At the r2SCAN meta-GGA level, Be_Co in C15 TiCo2 (6.25% Be) shows a lattice constant a of 6.562 Å, a mean distance from the doped site to its 6 nearest neighbours of 2.268 Å and a change in volume per atom of -0.747 %.
According to r²SCAN+D4, Lu4S5O3 (Cm) (remark: doubtful) has an electron effective mass of 1.35 electron masses.
According to vdW-DF3-opt2, the AlSiO3 (10-10) surface (P-31m) (16.4 Å film) has an ionization energy of 6.1 eV.
According to MACE-MPA-0 (machine-learned potential), In4AlP4Sb (Cm) has a formation energy of -0.2 eV per atom.
According to PBEsol+DMFT, Cd_Si in L21 MnFe2Si (1 in 8) has a largest lasting moment of a d shell in the paramagnet of 2.712 μB and a largest instantaneous moment of a d shell of 3.049 μB.
At the PBEsol+DMFT level, Mg_Ni in D019 Ni3In (1 in 18) shows a largest lasting moment of a d shell in the paramagnet of 0.175 μB and a largest instantaneous moment of a d shell of 1.008 μB.
According to DFT (PBEsol), YScAlIn3Te6 (C2) has a formation energy of -0.7 eV per atom.
At the DFT (PBEsol) level, LaCeCuO4 (Cmcm) shows a volume of 13 Å³ per atom.
According to DFT (PBEsol), YLuCl2F4 (I4/mmm) (remark: doubtful: the cell and its end members may not have kept one structure) has an energy of mixing from YLuF6 and YLuCl6 in the Fm-3m structure of -9.341 meV/atom.
According to HSE06 hybrid DFT, Mo4C3Si (Pmm2) has a density of states within about 0.4 eV of the Fermi level of 0.271 states/eV per atom.
According to DFT-LDA, the Ti3Nb2Al2 (0001) surface (R-3m) (13.3 Å film) has a work function of 3.5 eV.
According to PET-OMat-S+D3(BJ) (machine-learned potential), neutral Sb_i in In3Ga4Sb7 (P1) (28-atom cell, from the pure elements) has a formation energy of 2.3 eV.